Simulation summary

| formula | space group | theory | result |
|---|---|---|---|
| BrCa₂ClF₂ | P4mm, #99 | r²SCAN+rVV10 | m* of holes parallel to the (001) plane 5.1 m_e; mh* (∥ c) 15 m_e |
| Zr2Rh3Zn2 | C2/m | r²SCAN | wavelength of the dip in reflectivity 480 nm; reflectivity at the dip wavelength 43 % |
| Br₄CuGa | P4̄2c, #112 | r²SCAN+rVV10 | m* of holes parallel to the (001) plane 7.0 m_e; mh* (∥ c) 3.9 m_e |
| Ca3BiTe | Cmce | r²SCAN+rVV10 | electron band mass 0.68 m_e |